Compound  Symmetry  System  Theory  Remark  Result
m-hafnium(IV) oxide  -  O_i–Zr_Hf, charge +1, spin 1/2, about C1 symmetry, nucleus: Hf with 8 O at 2.04 to 2.78 Å, 2.78 Å from the atom with the most spin  r²SCAN on HSE06 geometries  this charge is never the stable one; the isotropic part lacks core polarization  isotropic hyperfine coupling constant of ¹⁷⁷Hf 5.50 MHz; axial part (A∥ − A_iso)/2 of the ¹⁷⁷Hf hyperfine tensor 1.98 MHz
α-cristobalite SiO2(101) with 2.4 OSiMe3 and 2.4 OH per nm²  -  surface O atom (bonded to H and Si, and to Mo of the adsorbate; 3.4 Å below the adsorbate-free surface's top heavy atom) beside intact adsorbed MoCl5, coverage 0.61 per nm²  r²SCAN+rVV10  one of several forms of this termination  bonded O–H distance 0.97 angstrom; bonded O–Si distance 1.68 angstrom; r(O_surf–Mo_ads) 2.30 angstrom
otherwise hydrogen-terminated Ge(001) 2x1 surface  -  reaction SiH2Cl2(g) → SiH2Cl* + Cl* (dissociative adsorption; SiH2Cl goes to the Ge atom and Cl to the B atom) at the two atoms of one dimer (bare Ge and bare B), 2.56 nm² simulation cell  transition-state theory on HSE06-D3(BJ)//r²SCAN+rVV10  r2SCAN+rVV10 missed its lab check on barriers  base-10 logarithm of the per-site rate (s⁻¹, per free site) of barrier crossing from the gas at 1 Torr and 300 °C 1.5; base-10 logarithm of the per-site rate (s⁻¹, per free site) of barrier crossing from the gas at 1 Torr and 400 °C 1.5; base-10 logarithm of the per-site rate (s⁻¹, per free site) of barrier crossing from the gas at 1 Torr and 500 °C 1.5; base-10 logarithm of the rate constant (s⁻¹) at 300 °C, with the adsorbed state as the initial state 7.9; base-10 logarithm of the rate constant (s⁻¹) at 400 °C, with the adsorbed state as the initial state 8.4; base-10 logarithm of the rate constant (s⁻¹) at 500 °C, with the adsorbed state as the initial state 8.9
wurtzite AlN with 4.17% Be and 4.17% Zr on the cation sublattice  -  zero external stress, single Al44Be2Zr2N48 SQS cell, concerted ferroelectric switching via layered hexagonal geometry  r²SCAN+rVV10  -  mean distance moved by the anions relative to the cations 1.163 angstrom; average effective charge carried by an anion during switching -2.97 e
orthorhombic titanium disilicide (TiSi2)  Cmcm  Pt diffusion via vacancies, replacing silicon, paired with a silicon vacancy, with a < c < b  PBEsol on r²SCAN geometries  the same calculation in r2SCAN missed its lab check  activation energy of diffusion at a fixed vacancy concentration 1.51 eV
gaseous TaF3(NH2)  -  name: amidotrifluorotantalum  G0W0@ωB97X-D3(BJ)//ωB97X-D3(BJ)  not checked against measurements  negative of the energy of occupied level 1 relative to vacuum, counted from the highest, degenerate levels grouped 7.7 eV; negative of the energy of occupied level 2 relative to vacuum, counted from the highest, degenerate levels grouped 11.0 eV; negative of the energy of occupied level 3 relative to vacuum, counted from the highest, degenerate levels grouped 14.4 eV; negative of the energy of occupied level 4 relative to vacuum, counted from the highest, degenerate levels grouped 14.8 eV; negative of the energy of occupied level 5 relative to vacuum, counted from the highest, degenerate levels grouped 15.1 eV; negative of the energy of occupied level 6 relative to vacuum, counted from the highest, degenerate levels grouped 15.7 eV
gallium mononitride (GaN)  -  S_N–Li_Ga, charge -1, atom: Li with 3 N at 1.96 to 1.97 Å and 1 S at 2.22 Å, part of the defect  PBEsol ΔSCF on r²SCAN geometries  such values missed their lab check, which had only other elements  ΔEB(Li 1s) relative to Li_Ga (q = -2) 0.50 eV
β-gallium sesquioxide  C2/m  Mg_Ga–Cl_O, minimum-energy configuration at every charge state  HSEsol  the supercell may bias an open shell's anisotropy; not checked against measurements  lowest principal value of the elastic dipole tensor for q = +1, EF = E_VBM (positive = expansive) 12.2 eV; second-largest principal value of the elastic dipole tensor Pij at q = +1 with the Fermi level at the valence band edge (positive sign for expansion) 15.4 eV; elastic dipole tensor, max. principal value (q = +1, EF at VBM, > 0 for expansion) 20.0 eV
hafnium zirconate (HfZrO4)  Pc  W_Hf–Mg_Hf, polar orthorhombic phase, Hf and Zr in alternate (001) planes, charge -1, spin 1/2, about C1 symmetry, nucleus: Zr with 7 O at 2.02 to 2.26 Å, 3.44 Å from the atom with the most spin  PBEsol on HSE06 geometries  not checked against measurements; the sign means little, as η is near 1  e²qQ/h (⁹¹Zr) -22.1 MHz
rutile GeO2  P42/mnm  As on Ge's site next to a vacancy of Ge, charge -2, spin 1/2, about C1 symmetry, nucleus: Ge with 6 O at 1.74 to 1.97 Å, 1.91 Å from the atom with the most spin  HSE06  -  nuclear quadrupole coupling constant CQ of ⁷³Ge 37.1 MHz; quadrupole asymmetry parameter 0.22; atomic spin population (Voronoi partitioning) -0.008 electrons; s-orbital spin population in the atom's PAW sphere -0.004 electrons; p-orbital spin population in the atom's PAW sphere -0.008 electrons; d-orbital spin population in the atom's PAW sphere -0.001 electrons
hydrogen-terminated germanium (111) surface with a single hydrogen atom on every outermost germanium atom  -  ordered monolayer of the alkyne C8H6 (Ge-H* + R-C≡CH → Ge-CH=CHR*, R = phenyl), packing density 4.81 molecules/nm², 2 per supercell  rev-vdW-DF2  -  average number of bonds formed with the substrate 1 per molecule; average distance from the adsorbate's C to the surface Ge atoms it is bonded to 1.95 angstrom
amorphous In-Zn oxide (In:Zn = 5:1)  -  O atom (of a hydroxyl; neighbours Zn at 2.04 Å (which has 5 O), In at 2.23 Å (5 O), In at 2.36 Å (6 O); H at 0.992 Å; 0.99 Å from the defect) at interstitial H (charge +1; as a hydroxyl; nearest metals Zn at 2.4 Å, In at 2.6 Å, Zn at 2.7 Å, In at 2.7 Å and In at 2.8 Å)  HSE06 on r²SCAN geometries  such values missed their lab check; a learned potential made the glass  ¹⁷O quadrupolar coupling constant C_Q -4.38 MHz; η (EFG) 0.71
a-In-Ga-O (cation ratio In:Ga = 2:1)  -  O atom (bonded to 2 In and 1 Ga at 1.85 to 2.12 Å), no defects, quench #8  r2SCAN  such values missed their lab check; a learned potential made the glass  ¹⁷O quadrupolar coupling constant C_Q 5.90 MHz; η (EFG) 0.05
amorphous oxide with a metal composition of In:Ga:Zn = 3:2:1  -  In atom (bonded to 5 O; 3.94 Å from the defect) at an O vacancy (charge +2; the missing O was bonded to 1 In, 2 Ga and 1 Zn; nearest metals In at 2.3 Å, Ga at 2.3 Å, Ga at 2.4 Å, Zn at 2.9 Å and Ga at 3.0 Å)  r2SCAN  not checked against measurements; a learned potential made the glass; without the cell's charged background, about 0.2 eV higher per unit of positive charge; with the core hole its sign may differ  In 1s BE shift (initial state only) vs. mean In BE of the defect-free film 0.73 eV; initial-state contribution to the In 1s binding energy shift, referenced to the same atom with no defect present -0.10 eV
gas-phase abstraction Mo((CH3)3CN)2Cl2 + OH → Mo(CH3C(CH2)(CH3)N)((CH3)3CN)Cl2 + H2O  -  -  ωB97X-D3(BJ)  -  ΔS‡ (298 K, 1 bar, doublet path, vs. separated reactants) -143.2 J/(mol K); zero-point energy correction to the activation enthalpy from separated reactants (doublet pathway) -5.9 kJ mol⁻¹
diffusion of subsurface N toward the Sc-terminated ScSi(010) surface  -  axes c < a < b, the most weakly bound atom of an adsorbed layer of 10.3 N atoms/nm² (6 per cell), with the others left on the surface, from its most stable site up to 2.15 Å deep to that on the surface  RPBE + harmonic transition-state theory on rescaled rev-vdW-DF2 geometries and vibrations  not checked against measurements  log₁₀(k/s⁻¹) at 200 °C -0.6; log₁₀(k/s⁻¹) at 300 °C 1.8; log₁₀(k/s⁻¹) at 400 °C 3.4